{"formula": "Cu(111) with adsorbed SiH₄ and no other surface species or termination layer", "case": "adsorbed without dissociation, 1.14/nm²", "xc": "RPBE", "min. d(H–Cu), adsorbate H to surface Cu [Å]": 1.66}
{"formula": "dissociative electron attachment to gas-phase SiHBrI₂ yielding SiHI₂⁻ + Br", "xc": "ωB97M-V//ωB97X-D3(BJ)", "remark": "not checked against measurements", "thermodynamic threshold (T = 0 K) [eV]": 0.85}
{"formula": "solute F at a Σ = 3 (110) twist boundary in BCC Mo", "case": "one solute per 0.84 nm² of boundary area", "xc": "RPBE", "remark": "the same calculation in r2SCAN missed its lab check", "E_seg at the most favorable segregation site, relative to a substitutional site in bulk Mo (negative if bound) [eV]": -0.53}
{"formula": "normal-density amorphous SiO₂ prepared by bond switching with a single In interstitial", "case": "charge +1, Fermi level at the gap centre, ⟨lowest-energy site⟩ averaged over the simulation cells", "xc": "PBEsol on r²SCAN geometries", "remark": "not checked against measurements; the glass is a bond-switching model", "dissolution energy relative to bulk In [eV]": 0.57, "E_sol (ref. free In atom) [eV]": -2.15}
{"formula": "isolated slab with 2 metal-atom layers built from bulk P21/c HfO₂ in the (111) orientation", "case": "F substituted for O at 2 F per O, 4 O replaced per 49 Å² on each face", "xc": "HSE06 on r²SCAN+rVV10 geometries", "remark": "not checked against measurements; it may have no barrier to the lower form; only metastable; the k-mesh can miss a band edge", "E_ea relative to the bulk conduction-band edge (mean of both sides) [eV]": 5.38}
{"formula": "amorphous-phase In₂O₃", "case": "O atom (neighbours In at 2.04 Å (which has 5 O), In at 2.12 Å (6 O), In at 2.13 Å (5 O); 2.6 Å from the defect) at an O vacancy (charge +2; the missing O was bonded to 4 In; nearest metals In at 2.3 Å, In at 2.5 Å, In at 2.5 Å, In at 2.6 Å and In at 3.1 Å)", "xc": "LAK on r²SCAN geometries", "remark": "such values missed their lab check; a learned potential made the glass", "¹⁷O quadrupolar coupling constant C_Q [MHz]": 3.28, "EFG tensor asymmetry": 0.41}
{"formula": "Ag in place of one Nb atom 4.1 Å below the Si-terminated NbSi2(10-12) surface", "xc": "rev-vdW-DF2", "signed vertical distance of Ag above the clean slab's top atoms [Å]": -4.15, "off-center displacement of Ag [Å]": 0.03, "r(Ag–nearest Si) [Å]": 2.69, "r(Ag–nearest Nb) [Å]": 3.20, "net Bader charge of Ag [e]": -0.27, "maximal displacement magnitude among host atoms [Å]": 0.22}
{"formula": "vapor-phase conversion of GaF₃ and Si₂H₆ into GaHF₂ and SiH₃SiH₂F by exchange of ligands", "xc": "transition-state theory with Eckart tunneling on PW6B95-D3(BJ)//ωB97X-D3(BJ)", "remark": "not checked against measurements; overstated, as the saddle lies below the reactants", "log₁₀ of the rate coefficient in cm³ molecule⁻¹ s⁻¹ at 100 °C in the high-pressure limit": -14.3, "log₁₀ of the rate coefficient in cm³ molecule⁻¹ s⁻¹ at 200 °C in the high-pressure limit": -14.2, "log₁₀ of the rate coefficient in cm³ molecule⁻¹ s⁻¹ at 300 °C in the high-pressure limit": -14.1, "log₁₀ of the rate coefficient in cm³ molecule⁻¹ s⁻¹ at 400 °C in the high-pressure limit": -14.1}
{"formula": "an intermediate of the gas-phase protolysis Rh(CH2CHCH2)(CO)2 + HI → RhI(CO)2 + CH3CHCH2", "case": "singlet, whose only reacting bonds are the old Rh-C and the new Rh-I", "xc": "ωB97M-V//ωB97X-D3(BJ)", "remark": "not checked against measurements", "enthalpy relative to the separated reactants at 298 K [kJ/mol]": -36.2}
{"formula": "thermal ALD, film: Mo₃Si, starting surface: Mo₃Si(110), Si-terminated, pulse sequence: MoF₅, Si₂Cl₆, H₂", "case": "doses: 10 Pa for 2 s then 100 Pa for 10 s then 100 Pa for 10 s, with 5 s purges", "xc": "a mean-field microkinetic model on RPBE//rev-vdW-DF2 (worse than guessing on published processes)", "remark": "this model missed its lab check; growth from the precursor alone may be false; saturation is unsure, as dense layers rebuild the surface; etching; that may be false, as this functional puts deposition too far uphill; etching may be this functional's error", "net Mo deposition per ALD cycle at 300 °C [atoms/nm²]": -0.46, "net Si deposition per ALD cycle at 300 °C [atoms/nm²]": -0.15, "net Mo deposition per ALD cycle at 400 °C [atoms/nm²]": -3.1, "net Si deposition per ALD cycle at 400 °C [atoms/nm²]": -1.1}
{"formula": "surface decomposition of HCHO* to CH₂* + O* on the Al termination of RuAl(100)", "xc": "harmonic transition-state theory on rev-vdW-DF2", "remark": "this method missed its lab check on barriers", "log₁₀ of the forward rate constant k_f (s⁻¹) at 200 °C": 4.6, "log₁₀ of the forward rate constant k_f (s⁻¹) at 300 °C": 6.1, "log₁₀ of the forward rate constant k_f (s⁻¹) at 400 °C": 7.2, "log10(k_rev/s⁻¹) at 300 °C, per site at unit coverages": 1.4, "log10 of the reaction probability per gas-surface collision at 300 °C": 0.0}
{"formula": "chlorine-terminated Si(001)-2×1 surface", "case": "reaction H(g) + Cl* → HCl(g) (abstraction by a radical) at a surface Ge atom next to Ge, 2.36 nm² simulation cell", "xc": "r²SCAN+rVV10", "remark": "not checked against measurements", "energy of adsorption before reaction, with negative values for bound states [eV]": -0.07, "overall reaction energy, from separated reactants to separated products [eV]": -0.90, "energy of the adsorbed products relative to the separated reactants, before desorption [eV]": -1.17, "energy required to desorb the gaseous product [eV]": 0.27}
{"formula": "orthorhombic germanium(II) selenide", "case": "ruthenium at an interstitial site", "xc": "DD-RSH-CAM", "shortest Ru–Ge bond length, q = +2 [Å]": 2.36, "shortest Ru–Ge bond length, q = +1 [Å]": 2.38, "shortest Ru–Ge bond length, q = 0 [Å]": 2.39, "shortest Ru–Ge bond length, q = -1 [Å]": 2.37, "shortest Ru–Ge bond length, q = -2 [Å]": 2.36}
{"formula": "baddeleyite (zirconium(IV) oxide)", "case": "interstitial oxygen complexed with interstitial oxygen, charge +1, spin 1/2, about C1 symmetry, nucleus: Zr with 8 O at 2.10 to 2.28 Å, 2.22 Å from the atom with the most spin", "xc": "r²SCAN on HSE06 geometries", "remark": "the isotropic part is numerically unsure by about 3 MHz; the isotropic part lacks core polarization; in a test radical the isotropic part was over 25% off the all-electron value", "isotropic component of the ⁹¹Zr hyperfine tensor [MHz]": 7.55}
{"formula": "Ru(0001) fully covered with fcc-site H", "case": "O atom (in HO4Ru; bonded to H and Ru) of reacted RuO4 (turned into HO4Ru (with H from the slab, on Ru)), adsorbed at a surface density of 0.99 × 10¹⁴ per cm²", "xc": "RPBE ΔSCF on r²SCAN+rVV10 geometries", "remark": "its lab check passed, but had no case like this; other products may be lower", "binding energy of the O 1s photoemission line (zero at the Fermi level, calibrated using one measured line) [eV]": 530.63}
{"formula": "borophosphosilicate glass (Si₂₈B₆P₄O₇₅, B:P:Si = 3:2:14)", "case": "one HCl molecule, at the bottleneck window of one cell, a ring made up of 8 Si, 2 B, 1 P and 11 O, centered 1.31 Å from the nearest atom of the guest-free glass, shortest contact r(H···O) = 2.19 Å", "xc": "r²SCAN on r²SCAN+rVV10 geometries", "remark": "not checked against measurements; the glass is a bond-switching model; for the intact gas, which may also react with the glass", "percolation barrier for permeation through the glass, measured from the free gas [eV]": 1.55, "diffusion activation energy E_D (maximum along the most favourable pathway through the glass, measured from the most stable site) [eV]": 1.70}
{"formula": "bare Cu2O(111)", "case": "ordered monolayer of the alcohol C4H10O (R-OH → RO* + H*, R = butyl, H* on a surface anion), 3.23 molecules per nm², 1 per cell", "xc": "r²SCAN+rVV10 on rev-vdW-DF2 geometries", "remark": "not checked against measurements; a non-stoichiometric surface may be more stable; protons moved, so the layer isn't quite the equation's product; includes a rearrangement of the surface", "energy change per molecule on reaction of the gas with the uncoated surface (negative if energy is released) [eV]": -1.59}
{"formula": "free pair of neutral gallium and indium atoms", "case": "ΔE = E_pair − ΣE_atom, lowest electronic state identified", "xc": "scalar-relativistic r²SCAN", "remark": "not checked against measurements", "interaction energy ΔE_int at 0.7 Å [eV]": 707.2, "interaction energy ΔE_int at 0.8 Å [eV]": 436.5, "interaction energy ΔE_int at 0.9 Å [eV]": 275.9, "interaction energy ΔE_int at 1 Å [eV]": 172.1, "interaction energy ΔE_int at 1.1 Å [eV]": 107.1, "interaction energy ΔE_int at 1.2 Å [eV]": 67.25}
{"formula": "reaction CH3OH* → CH3* + OH* on Rh(111) precovered with 1.9 acac per nm²", "case": "1.57 nm² cell, acac: acetylacetonate", "xc": "optB88-vdW//rev-vdW-DF2", "remark": "the same calculation in rev-vdW-DF2 missed its lab check on clean surfaces' barriers", "activation energy from the adsorbed reactant [eV]": 1.84, "activation energy of the reverse reaction from the separately adsorbed products [eV]": 1.86, "apparent activation energy relative to the gas-phase reactant [eV]": 0.80}
{"formula": "HfO₂ (polar orthorhombic, No. 29) doped with Lu and Ta on 12.5% and 12.5% of the cation sites respectively", "case": "zero stress, single Hf₂₄Lu₄Ta₄O₆₄ SQS cell, homogeneous polarization switching with polar and spacer layers interchanged", "xc": "HSE06 on r²SCAN+rVV10 geometries", "remark": "another path to the same state is lower", "calculated band gap E_g (at the transition state) [eV]": 5.74}
{"formula": "amorphous Si₃N₄ with 4.3×10¹⁴ cm⁻² NH₂ and 4.3×10¹⁴ cm⁻² NH", "case": "reaction N-H* + Hf(NMe2)4 → N-Hf(NMe2)3* + HNMe2 (Hf(NMe2)4 = tetrakis(dimethylamido)hafnium) at a full inhibitor layer of acetic acid (bound by AcOH + NH2* → C2H3O2* + NH3; 4.3 per nm²), less one molecule per cell,, 1.16 nm² periodic slab model", "xc": "HSE06-D3(BJ)//r²SCAN+rVV10", "remark": "not checked against measurements; its edge-sharing tetrahedra may be unusually reactive; one patch of a glass that a learned potential made; the slab has a lower form", "transition-state energy relative to the separated reactants [eV]": 0.23, "ΔE‡ (from the adsorbed state) [eV]": 1.30, "TS energy on the inhibited surface relative to that on the uninhibited surface, each at its best site [eV]": 1.16, "adsorbed-product state energy with respect to the isolated reactants [eV]": -0.92, "energy of the separated products relative to the separated reactants [eV]": -0.92}
{"formula": "hydroxyl-terminated α-Al₂O₃(0001) (15.3 μ-OH/nm²)", "case": "band of the skeletal bend at C bonded to three C and Hf (mixed with the skeletal bend at CH bonded to two C and Hf; one mode per cell) at the reacting site after the step O-H* + Hf(MeCp)2Me(OMe) → O-Hf(MeCp)2(OMe)* + CH4, slab model with a cell area of 1.4 nm²", "xc": "r²SCAN+rVV10", "remark": "not checked against measurements; the product may have lower forms", "infrared intensity per cell for polarization perpendicular to the surface [km/mol]": 0.7}
{"formula": "gaseous Ir(CO)(NCMe)", "case": "name: (acetonitrile)(carbonyl)iridium", "xc": "ωB97M-V//ωB97X-D3(BJ)", "remark": "not checked against measurements", "IP_ad [eV]": 7.09}
{"formula": "AlF₃ adsorbate on the (101) surface of α-cristobalite SiO₂ with a single silanol coverage of 4.9 per nm²", "case": "adsorbed without dissociation, 0.61/nm²", "xc": "ωB97M-V//r²SCAN+rVV10", "remark": "the same calculation in r2SCAN+rVV10 missed its lab check; counts from the monomer, though the vapour can be largely dimers", "adsorption energy, defined as E(adsorbate/surface) − E(surface) − E(free adsorbate) [eV]": -1.87}
{"formula": "amorphous InGaZnO₄ with a low mass density of 4.75 g cm⁻³", "case": "nearest metal to an H on metal at an O vacancy holding one H (charge -1; with two electrons trapped on metals)", "xc": "LAK on r²SCAN geometries", "remark": "such values missed their lab check; a learned potential made the glass; most sites may ionize in a larger cell; some sites include a lasting rearrangement of the glass; most sites are probably less stable than at charge +1", "average magnitude of C_Q(⁷¹Ga) over 16 such Ga sites [MHz]": 16.9, "⁷¹Ga QCC magnitude (C_Q), min. of 16 sites where the metal is Ga [MHz]": 7.8, "⁷¹Ga nuclear quadrupole coupling constant C_Q (largest absolute value, 16 sites with Ga in that position) [MHz]": 30.2, "1σ spread of the ⁷¹Ga NQCC (C_Q, absolute value) across 16 Ga-occupied sites [MHz]": 7.2}
{"formula": "the reaction Mo(N(CH3)2)4(NH)* → Mo(HN(CH3)2)(N(CH3)2)3N* on Mo/N-terminated β-Mo2N(001)", "xc": "harmonic transition-state theory on rev-vdW-DF2", "remark": "this method missed its lab check on barriers", "log₁₀ of the forward rate constant k_f (s⁻¹) at 200 °C": -2.2, "log₁₀ of the forward rate constant k_f (s⁻¹) at 300 °C": 0.4, "log₁₀ of the forward rate constant k_f (s⁻¹) at 400 °C": 2.2, "log10(k_−1/s⁻¹), reverse step, T = 300 °C": 6.0}
{"formula": "diarsenic triselenide", "sg": "No. 12", "case": "oxygen at an interstitial site", "xc": "r²SCAN+rVV10 with HSE06 band edges", "remark": "a further charge may be stable; a lower state may be missing; this method missed its lab check", "max. stable charge state q [e]": 0.00, "minimum stable charge state [e]": -2}
{"formula": "gas-phase ion-pair formation e⁻ + Si(allyl)Me3 → Si(allyl)Me2⁺ + CH3⁻ + e⁻", "xc": "r²SCAN-D4//ωB97X-D3(BJ)", "remark": "not checked against measurements", "thermodynamic threshold (T = 0 K) [eV]": 9.63}
{"formula": "gas-phase dissociative electron attachment e⁻ + Y(EtCp) → Y + EtCp⁻", "xc": "B2GP-PLYP-D3(BJ)//ωB97X-D3(BJ)", "remark": "not checked against measurements; a ground state's spin is unsure; an atom's spin-orbit lowering may be too small", "thermodynamic threshold (T = 0 K) [eV]": 2.45}
{"formula": "amorphous In-Ga-Zn oxide (In:Ga:Zn = 4:2:3)", "case": "In atom (neighbours O at 2.14, 2.15, 2.18 and 2.21 Å; nearest metal In at 3.09 Å; 1.96 Å from the defect) with the most spin in its sphere at an O vacancy (charge +1; the missing O was bonded to 2 In and 1 Zn; nearest metals In at 2.0 Å, Zn at 2.1 Å, In at 2.2 Å, Ga at 3.5 Å and In at 3.5 Å)", "xc": "LAK on r²SCAN geometries", "remark": "a learned potential made the glass; it may ionize in a larger cell; this form is never the stable one in HSE06", "N_s↑ − N_s↓ in the atom's PAW sphere [electrons]": 0.110, "p contribution to the atom's net spin in its projector augmented-wave (PAW) sphere [electrons]": 0.054, "d contribution to the atomic spin moment inside the PAW sphere [electrons]": 0.004}
{"formula": "gas-phase reaction BI2 → BI + I", "xc": "ωB97M(2)//PBE0-D3(BJ)", "remark": "not checked against measurements", "bond strength as the dissociation enthalpy at T = 298 K [kJ/mol]": 209.5}
{"formula": "the reaction WOCl3* → WCl3* + O* on W(110)", "xc": "rev-vdW-DF2", "remark": "this method puts whole depositions too far uphill", "ΔE_rxn (species adsorbed separately) [eV]": -0.39}